At the DFT (r2SCAN) level, Mn replacing Cu at the coincident-site interface formed by Al-terminated θ-CuAl2(001) and Ta-terminated WC-type TaN(0001) (Cu replaced by a solute atom 3.1 Å from the interface, coverage one solute per 1.08 nm², 3 and 15 surface cells matched, relative rotation 15°, TaN strained 0.1% and -3.7%) (remark: not checked against measurements; an idealized interface, with no sites tried inside the TaN) shows a segregation energy E_seg (zero: solute substituting in bulk CuAl2, negative: bound) of -0.43 eV. At the rev-vdW-DF2 level, Zn substituting for Cu at the coincidence interface of Al-terminated θ-CuAl2(001) with two sheets of graphene (one solute atom per 1.08 nm², matched at 3:20 surface cells, rotated by 15°, graphene strained by 3.5% and -0.4%) (remark: not checked against measurements; an idealized interface, with no sites tried inside the graphene) shows an E_seg at the most stable segregation site, relative to a substitutional site in bulk CuAl2 (negative if bound) of -0.08 eV. According to DFT (r2SCAN), Sn substituting for Al at the (112)[1-10] symmetric tilt grain boundary in θ-CuAl2 (substituting for Al 2.0 Å from the boundary plane, one solute atom per 0.83 nm²) (remark: not checked against measurements) has a segregation energy E_seg (zero: solute substituting in bulk CuAl2, negative: bound) of 0.04 eV. According to DFT (r2SCAN), Ta-for-Cu substitution at the coincidence-site-lattice interface of θ-CuAl2(001) (Al-terminated) and α-quartz SiO2(0001) (O-terminated) (Γ = 1/1.08 atoms/nm², 3:5 interface supercell, twisted by 15°, SiO2 lattice strained 3.5% and -0.4%) (remark: not checked against measurements; an idealized interface, with no sites tried inside the SiO2; the partner has distorted) has an E_seg at the most stable segregation site, relative to a substitutional site in bulk CuAl2 (negative if bound) of -1.31 eV.